hydroxylated m-HfO2(-111) with 2.3 terminal OH, 2.3 bridging OH and 2.3 H2O per nm², surface Hf atom (bonded to 6 O, and to O of the adsorbate; 1.9 Å below the adsorbate-free surface's top heavy atom) beside intact adsorbed acetic acid, surface coverage 0.76 nm⁻² by PBEsol ΔSCF on r2SCAN+rVV10 geometries (remark: its lab check passed, but had no case like this; at best metastable, as a reacted form is lower; less sure for a transition metal in a compound) → XPS chemical shift of Hf 4f7/2 from the substrate component 0.35 eV